Simulation summary

Calculations on Na6O(AsO4)I [F-43m] with r²SCAN yield an E_hull of 0.0 meV atom⁻¹, a cohesion energy of 3.61 eV atom⁻¹, a density of 3.14 g cm⁻³ and a ΔE_f with SOC of -1.701 eV atom⁻¹.
Calculations on C16H14Cl2Mo2N6O5 [P-1] with r2SCAN with spin–orbit coupling yield a valence-band spin-splitting energy of 0.00 meV, a VB spin-splitting coefficient α of 0.00 eV Å, a CB spin splitting of 0.00 meV and a CB spin-splitting coefficient α of 0.00 eV Å.